Computed values

According to r2SCAN, nitinol (P4/nmm, No. 129) ((001) in-plane biaxial strain of +1%) has a N(E<sub>F</sub>) of 1.180 states/eV per atom and a mean Fermi velocity ⟨v<sub>F</sub>⟩ of 2.109 10⁵ m/s.
At the r2SCAN level, silver (Fm-3m, No. 225) shows a N(E<sub>F</sub>) of 0.262 states/eV per atom and a mean Fermi velocity ⟨v<sub>F</sub>⟩ of 14.70 10⁵ m/s.